DFT results

PBEsol ΔSCF on r²SCAN+rVV10 geometries gives a surface Rh atom (bonded to 9 Rh, and to O of the adsorbate; 0.1 Å above the adsorbate-free surface's top heavy atom) beside intact adsorbed MeOH on bare Rh(111) (coverage 1.01 per nm²) a Rh 3d5/2 BE (vs. E_F, one-point calibration to experiment) of 307.03 eV and a XPS chemical shift of Rh 3d5/2 from the substrate component of -0.19 eV.